Computed values

1. gallium(III) molybdate in R-3c, No. 167: r2SCAN+U crystal density 3.56 g/cc, ΔE vs. competing phases 1 meV atom⁻¹
2. Cu3GeNb3O11 in R-3c: r2SCAN+U enthalpy of formation -2.19 eV/atom
3. lanthanum orthotantalate in Pbcn, No. 60: r2SCAN meta-GGA enthalpy of formation -3.52 eV/atom
4. Ca4NiO6 in R-3c: the study of doping limits (r2SCAN, against HSE06's band edges) Fermi-level limit for hole doping, measured upward from the top of the valence band 1.28 eV, n-type Fermi-level limit below EC 0.45 eV
5. Ti2TcFe in R-3m: r2SCAN meta-GGA (remark: the magnetic order is undecided) total magnetic moment per atom 0.00 Bohr magnetons per atom
6. H-lanthanum orthoborate(110) slab in P21/m, No. 11: r2SCAN+rVV10 (remark: about 0.6 eV less on a face of like energy) semilocal ionisation potential IP = E_vac − EV 6.35 eV, semi-local DFT electron affinity (EA) 1.57 eV
7. Nb8PdSi2Sb4 in I-42m: r2SCAN meta-GGA G 79 GPa, elastic modulus 202 GPa
8. strontium digermanide in P63mc, No. 186: r2SCAN+rVV10 crystal density 5.02 g/cc, ΔE vs. competing phases 15 meV atom⁻¹, cohesive energy (E_coh) 3.93 eV/atom, D(EF) 0.08 per eV per atom
9. W2PbO8 in P213, No. 198: r2SCAN meta-GGA incompressibility 81 GPa
10. SnZnMgO4 in P4122, No. 91: r2SCAN+U, scaled to measurement r²SCAN+U emission energy Eem of Mn²⁺ 2.54 eV
11. Na3SbO in P1: HSE06 hybrid DFT calculated min. direct gap 2.01 eV
12. ordered Ge0.125Si0.875C in R3m, No. 160: r2SCAN meta-GGA G 189 GPa, elastic modulus 439 GPa
13. Mg2Be6Te3Se5 in P1: r2SCAN+rVV10 incompressibility 64 GPa
14. IrNi4B3(102) slab in I4/mcm, No. 140, NSP calculation: r2SCAN meta-GGA (remark: perhaps lowered by a distortion) surface energy 1.74 J m⁻²
15. trigonal lithium metaniobate: r2SCAN meta-GGA crystal density 4.64 g/cc, cohesive energy (E_coh) 6.10 eV/atom [lab value: density 4.7 g/cm³ (point group 3m, single crystal)]
16. CaRb2SiO4 in Pca21, No. 29: r2SCAN meta-GGA calculated band gap 4.27 eV
17. PaBiO4 in I41/amd, No. 141: r2SCAN meta-GGA incompressibility 196 GPa
18. actinium sesquioxide in P21/m, No. 11: HSE06 hybrid DFT calculated band gap 3.99 eV
19. Rb2Ba2Ca3H12 in R-3: r2SCAN meta-GGA G 19 GPa, elastic modulus 46 GPa
20. potassium dititanate in C2/m, No. 12: HSE06 hybrid DFT calculated band gap 5.04 eV
21. Al10Mg3Gd12Si6O48 in R-3, No. 148: r2SCAN meta-GGA enthalpy of formation -3.44 eV/atom
22. PaOI3 in C2/m: r2SCAN+rVV10 G 12 GPa, elastic modulus 30 GPa
23. AlTbSi2 in P-3m1, No. 164: r2SCAN meta-GGA incompressibility 85 GPa
24. SnRb2O2 in P212121, No. 19: r2SCAN meta-GGA G 14 GPa, elastic modulus 35 GPa
25. MnPd12Au8In3 in P3m1: r2SCAN meta-GGA enthalpy of formation -0.30 eV/atom
26. NiIrAs2Se2 in P21, (001) surface, no spin: r2SCAN meta-GGA surface energy 0.74 J m⁻²
27. PtMg in P63/mmc, No. 194: r2SCAN meta-GGA mean atomic volume 18.8 A^3/atom
28. Co11Fe7 in Cmmm, No. 65: r2SCAN meta-GGA enthalpy of formation -0.12 eV/atom
29. cadmium indium selenide in P-42m, No. 111: r2SCAN+rVV10 crystal density 5.45 g/cc, ΔE vs. competing phases -22 meV atom⁻¹, cohesive energy (E_coh) 3.19 eV/atom [lab value: density 5.54 g/cm³ (tetragonal pseudocubic)]
30. HfMgS2(0001) slab in P63/mmc, No. 194: r2SCAN meta-GGA surface energy 1.03 J m⁻²
31. Ir2Sc6O in P21/c, No. 14: r2SCAN meta-GGA G 35 GPa, elastic modulus 94 GPa
32. Pt7Ca16 in Fm-3m, No. 225: r2SCAN meta-GGA enthalpy of formation -0.71 eV/atom